PBE predicts that Ba2MnNiO6 (P4/mmm) (-1% [110] uniaxial strain) has an average transverse strain of 0.358 %.

PBEsol gives Ti2Ta2Co5Ni (P4mm) (+1% [001] uniaxial strain) an average transverse strain of -0.341 %.

PBE predicts that AlCu (P-6m2) (+1% [1-100] uniaxial strain) has an average transverse strain of -0.329 %.

r2SCAN predicts that PtHg2 (P4/mmm) (-1.5% [110] uniaxial strain) has an average transverse strain of 0.622 %.

PBEsol predicts that w-BN (+3% [11-20] uniaxial strain) has an average transverse strain of -0.292 %.

PBE gives ordered Sn0.125Si0.875C (R3m) (-1% [0001] uniaxial strain) an average transverse strain of 0.109 %.

PBE gives Ta5Ge3 (I4/mcm) (-1% [110] uniaxial strain) an average transverse strain of 0.291 %.

PBE predicts that Mn2Fe5 (R-3m) (+3% [0001] uniaxial strain) (remark: doubtful) has an average transverse strain of -0.507 %.

PBE gives rhombohedral KNbO3 (R3m) (-1% [0001] uniaxial strain) an average transverse strain of 0.172 %.

r2SCAN predicts that TaVMoC2 (R3m) (+3% [1-100] uniaxial strain) has an average transverse strain of -0.736 %.

LDA gives Mn3Pt (P63/mmc) (+4.5% uniaxial strain along [1-100]) an average transverse strain of -1.107 %.

PBE gives ψ-Au3In2 (+0.5% [11-20] uniaxial strain) an average transverse strain of -0.241 %.